wurtzite aluminum nitride in P6_3mc, no. 186, complex of boron substituting for aluminum and a nitrogen self-interstitial, charge +3, Cs symmetry, local vibrational mode: the 2nd highest of 5 by r2SCAN (remark: the structure may be metastable in r2SCAN) → Δω_harm (¹¹B→¹⁰B at defect B) 38.6 cm^-1